Computed values

C-for-Si substitution at the NiSi2(111)/3C-SiC(111) coincidence-lattice interface with Si/Si terminations, substituting for Si 0.9 Å from the interface plane, one solute atom per 1.13 nm², matched at 9:13 surface cells, rotated by 13.9°, SiC strained by 2.9% and 2.9% by r2SCAN (remark: not checked against measurements; an idealized interface, with no sites tried inside the SiC) -> segregation energy from its most stable form, off the lattice sites beside an empty Si site, in bulk NiSi2 (negative if bound) -1.32 eV